| Formula | System | Functional | Remark | Initial-state part of the S 2p3/2 shift (relative to S bonded to H and C in gaseous EtSH) [eV] |
|---|---|---|---|---|
| bare (0001)-oriented slab of hexagonal La$_{2}$O$_{3}$ | S atom (bonded to H and C, and to La of the surface) of intact adsorbed EtSH, 0.83 nm⁻² coverage | r2SCAN ΔSCF on r2SCAN+rVV10 geometries | not checked against measurements; at best metastable, as a reacted form is lower | 0.62 |